DFT results

formula	symmetry	theory	energy of mixing from Sc2GeSiO7 and Lu2GeSiO7 in the Cm structure [meV/atom]
LuScGeSiO₇	P1	GGA-PBEsol	-0.910